Calculated properties

Formula	Case	Functional	Remark	Log10 of the uptake rate on H-terminated Si over that on SiO2 (150 °C)	Log10 of the uptake rate on H-terminated Si over that on SiO2 (250 °C)	Log10 of the uptake rate on H-terminated Si over that on SiO2 (350 °C)
(100)-oriented Si substrate (2×1, every dimer atom bonded to one H) relative to an amorphous SiO2 substrate (4.1 OH/nm²)	initial uptake of methoxo(methyl)bis(methylcyclopentadienyl)hafnium with no inhibitor, under 10 Pa of precursor	transition-state theory on rev-vdW-DF2//r²SCAN+rVV10 (no better than guessing on published processes)	this method missed its lab check on sticking probabilities; first steps on ideal surfaces, not a film's selectivity; one patch of a glass that a learned potential made; the reference surface relaxed to a lower form; the slab has a lower form; this approach missed its lab check on selectivity; uptake on H-terminated Si may be too low	-14.1	-11.6	-9.4